{"compound": "K2InBiI6", "space_group": "R3", "method": "LDA", "formation energy [eV/atom]": -1.14}
{"compound": "S6 Se2 Ti1 W3", "space_group": "R3̄m", "method": "PBEsol", "formation energy [eV/atom]": -0.67}
{"compound": "Au2ZnSiS3Te", "space_group": "Cm", "method": "r²SCAN", "remark": "doubtful: it includes the strain energy of another functional's geometry", "formation energy [eV/atom]": -0.30}
{"compound": "α-ThSi2-type LaSi2", "space_group": "I41/amd", "method": "PET-OMat-S (machine-learned potential)", "formation energy [eV/atom]": -0.66, "measured": "formation enthalpy -44.4 kcal/mol (298 K)"}
{"compound": "Cu1 Nb9", "space_group": "Cmmm", "method": "PET-OMat-S (machine-learned potential)", "formation energy [eV/atom]": 0.02}
{"compound": "O6 Pb1 Sn1 Ti2", "space_group": "Fm3̄m", "method": "WC", "remark": "doubtful: it includes the strain energy of another functional's geometry", "formation energy [eV/atom]": -2.30}
{"compound": "cadmium germanium diarsenide (CdGeAs₂)", "space_group": "Amm2", "method": "PBEsol", "formation energy [eV/atom]": 0.04, "measured": "CdGeAs2 (I-42d): formation enthalpy -64.8 kJ/mol"}
{"compound": "Mn5 V3", "space_group": "Cmmm", "method": "MACE-MPA-0 (machine-learned potential)", "formation energy [eV/atom]": -0.22}